Crystal & System & Theory & Remark & Favored charge state with the Fermi energy at the 4H-SiC VBM [e] & Stable charge state at the CBM of 4H-SiC [e] \\
\hline
O vacancy with added H near the interface of SiO2 on 4H-SiC(11-20) & 0.6 Å into the amorphous SiO2 from interface 1 & TASK & one site in one model; shallow levels aren't counted; the passivant doesn't stay bonded at the defect & 1 & -1 \\